{"compound": "intermetallic CoPd4Ag", "space_group": "P4/mmm", "method": "r2SCAN + SOC", "MAE density [MJ/m³]": 1.42, "magnetocrystalline anisotropy (MCA) [meV per magnetic atom]": 0.78}
{"compound": "intermetallic CrAg8", "space_group": "I4/mmm", "method": "r2SCAN + SOC", "MAE density [MJ/m³]": -0.0005, "magnetocrystalline anisotropy (MCA) [meV per magnetic atom]": -0.0005}
{"compound": "titanium antimonide Ti2Sb", "space_group": "P4/nmm", "method": "r2SCAN + SOC", "MAE density [MJ/m³]": 0.22, "magnetocrystalline anisotropy (MCA) [meV per magnetic atom]": 0.078}
{"compound": "scandium gallium chromium oxide ScGaCr2O6", "space_group": "R3", "method": "r2SCAN + SOC", "MAE density [MJ/m³]": 0.015, "magnetocrystalline anisotropy (MCA) [meV per magnetic atom]": 0.0047}
{"compound": "Mo5Cr", "space_group": "Cmmm", "method": "r2SCAN + SOC", "MAE density [MJ/m³]": 0.031, "magnetocrystalline anisotropy (MCA) [meV per magnetic atom]": 0.017}
{"compound": "Fe4Ir2GaSi", "space_group": "P-4m2", "method": "r2SCAN + SOC", "MAE density [MJ/m³]": 1.65, "magnetocrystalline anisotropy (MCA) [meV per magnetic atom]": 0.26, "anisotropy field [T]": 3.3, "magnetic hardness parameter": 1.13, "theoretical maximum energy product [kJ/m³]": 321}
{"compound": "Mn5Ge3B", "space_group": "P63/mcm", "method": "r2SCAN + SOC", "MAE density [MJ/m³]": -0.13, "magnetocrystalline anisotropy (MCA) [meV per magnetic atom]": -0.018}
{"compound": "intermetallic NbCoNiGa", "space_group": "F-43m", "method": "r2SCAN + SOC", "MAE density [MJ/m³]": -0.30, "magnetocrystalline anisotropy (MCA) [meV per magnetic atom]": -0.097}
{"compound": "intermetallic ScCrRh6", "space_group": "P4/mmm", "method": "r2SCAN + SOC", "MAE density [MJ/m³]": 0.38, "magnetocrystalline anisotropy (MCA) [meV per magnetic atom]": 0.27}
{"compound": "titanium manganese antimonide Ti5MnSb2", "space_group": "I4/mcm", "method": "r2SCAN + SOC", "MAE density [MJ/m³]": 0.084, "magnetocrystalline anisotropy (MCA) [meV per magnetic atom]": 0.074}
{"compound": "manganese aluminum germanide MnAlGe", "space_group": "Cm", "method": "r2SCAN + SOC", "MAE density [MJ/m³]": 0.35, "magnetocrystalline anisotropy (MCA) [meV per magnetic atom]": 0.094, "experiment": "MnAlGe (tetragonal, P4/nmm): magnetic anisotropy constant 0.65 MJ/m³"}
{"compound": "intermetallic FeNi6Sn", "space_group": "P-6m2", "method": "r2SCAN + SOC", "MAE density [MJ/m³]": 1.07, "magnetocrystalline anisotropy (MCA) [meV per magnetic atom]": 0.090, "anisotropy field [T]": 3.5, "magnetic hardness parameter": 1.52, "theoretical maximum energy product [kJ/m³]": 117}
{"compound": "La2Co2Ge", "space_group": "C2/c", "method": "r2SCAN + SOC", "MAE density [MJ/m³]": 0.13, "magnetocrystalline anisotropy (MCA) [meV per magnetic atom]": 0.043}
{"compound": "intermetallic Ni6IrPt", "space_group": "P4/mmm", "method": "r2SCAN + SOC", "MAE density [MJ/m³]": 5.88, "magnetocrystalline anisotropy (MCA) [meV per magnetic atom]": 0.49, "anisotropy field [T]": 18, "magnetic hardness parameter": 3.37, "theoretical maximum energy product [kJ/m³]": 130}
{"compound": "intermetallic NbFeCoZn", "space_group": "F-43m", "method": "r2SCAN + SOC", "MAE density [MJ/m³]": 0.14, "magnetocrystalline anisotropy (MCA) [meV per magnetic atom]": 0.023}
{"compound": "YCo2Ga3", "space_group": "Cmcm", "method": "r2SCAN + SOC", "MAE density [MJ/m³]": 0.012, "magnetocrystalline anisotropy (MCA) [meV per magnetic atom]": 0.0036}
{"compound": "calcium manganese iron phosphide CaMnFeP2", "space_group": "I-4m2", "method": "r2SCAN + SOC", "MAE density [MJ/m³]": 0.36, "magnetocrystalline anisotropy (MCA) [meV per magnetic atom]": 0.093}
{"compound": "intermetallic Fe3NiRh2", "space_group": "Cmmm", "method": "r2SCAN + SOC", "MAE density [MJ/m³]": 0.0058, "magnetocrystalline anisotropy (MCA) [meV per magnetic atom]": 0.0007}
{"compound": "Ti6Co5Zn", "space_group": "Immm", "method": "r2SCAN + SOC", "MAE density [MJ/m³]": 0.0076, "magnetocrystalline anisotropy (MCA) [meV per magnetic atom]": 0.0016, "anisotropy field [T]": 0.063, "magnetic hardness parameter": 0.32, "theoretical maximum energy product [kJ/m³]": 12}
{"compound": "sodium cobalt manganese oxide Na2Co2MnO6", "space_group": "C2/m", "method": "r2SCAN + SOC", "MAE density [MJ/m³]": 0.034, "magnetocrystalline anisotropy (MCA) [meV per magnetic atom]": 0.024}
{"compound": "intermetallic Hf5Co6Zn", "space_group": "Immm", "method": "r2SCAN + SOC", "MAE density [MJ/m³]": 0.17, "magnetocrystalline anisotropy (MCA) [meV per magnetic atom]": 0.032}
{"compound": "lanthanum magnesium iron carbide La2MgFeC", "space_group": "P4/mmm", "method": "r2SCAN + SOC", "MAE density [MJ/m³]": -1.05, "magnetocrystalline anisotropy (MCA) [meV per magnetic atom]": -0.74}
{"compound": "hafnium iron nitride Hf3FeN", "space_group": "Cmcm", "method": "r2SCAN + SOC", "MAE density [MJ/m³]": 1.32, "magnetocrystalline anisotropy (MCA) [meV per magnetic atom]": 0.64}
{"compound": "intermetallic Fe2Al", "space_group": "C2/m", "method": "r2SCAN + SOC", "MAE density [MJ/m³]": 0.53, "magnetocrystalline anisotropy (MCA) [meV per magnetic atom]": 0.063, "anisotropy field [T]": 0.86, "magnetic hardness parameter": 0.52, "theoretical maximum energy product [kJ/m³]": 490}